DFT results

| Compound | Symmetry | Case | Functional | Remark | Vacuum work function [eV] |
|---|---|---|---|---|---|
| TaSn2 | #181 | (0001) slab, 14.8 Å thick film | PBEsol | - | 4.31 |
| Au2Cu13 | P-1 | (100) surface, 10.7 Å film | AM05 | - | 4.39 |
| RuFe2Al3 | #123 | (110) slab, 4.1 Å thick film | HISS | doubtful: the cells may be in different spin or electronic states, so their differences needn't come from the stated change | 4.56 |
| Y2ScGa6 | #191 | (10-10) slab, 12.7 Å thick film | r2SCAN | - | 4.19 |
| Au5Al | P-62m | (10-10) surface, 12.9 Å film | PBEsol | doubtful | 5.05 |
| Nb6WMo5 | #71 | (001) slab, 6.8 Å thick film | BEEF-vdW | - | 4.72 |
| CaPdAgSi2 | #119 | (100) slab, 6.3 Å thick film | HSE06 | - | 4.15 |
| D022 VPt3 | I4/mmm | (100) surface, 3.8 Å film | PBEsol | - | 5.49 |
| SrMgZnGe2 | #119 | (100) slab, 10.9 Å thick film | LDA | - | 3.73 |
| Sc5SiSe4 | I4/m | (100) surface, 17.1 Å film | r2SCAN | - | 2.99 |
| Ti3Co2Al3 | #189 | (10-10) slab, 17.4 Å thick film | HSE06 | - | 4.12 |
| Ag4Cu5 | #2 | (001) slab, 5.8 Å thick film | HSE06 | doubtful | 4.03 |